First-principles data

Compound	Symmetry	Method	Remark	Calculated bandgap energy [eV]
ordered Mg0.125Hg0.5Zn0.375Se	P3m1, no. 156	PBEsol+D3(BJ)	doubtful: the gap is so narrow that the bands may be crossed or inverted	0.05